DFT results

Q: What does HSE06 ΔSCF give for a Si atom (bonded to 1 H at 1.48 Å and 3 Si at 2.31 to 2.35 Å; 0.9 Å into the Si from the interface) in a stack of SiO2 film on the Si(110) substrate (remark: atoms' shifts narrowly missed their lab check; one small model of the interface; the frozen core made Si's shifts 12% too large in test molecules)?
A: The Si 2p BE shift (reference: mean Si⁰ peak position inside the Si layer) is -0.25 eV.

Q: What does HSE06 ΔSCF on r2SCAN geometries give for a Cu–B defect pair (Cu_i–B_Si) in c-Si (charge 0, atom: Si with 1 B at 2.16 Å, 3 Si at 2.37 to 2.45 Å and 1 Cu at 2.48 Å, 2.2 Å from the defect) (remark: such values missed their lab check; one k-point can split like atoms by about 0.3 eV; the frozen core may make Si's shifts 10 to 20% too large)?
A: The Si 2p XPS chemical shift relative to the defect-free host is 0.20 eV.